Computed values

Formula  Method  Work of separation [J/m²]  Shortest distance across [Å]  Interface dipole [eV]
InSe(0001) (P6$_3$/mmc) on top of InP(111)B  r2SCAN+rVV10  0.350  2.68  -0.270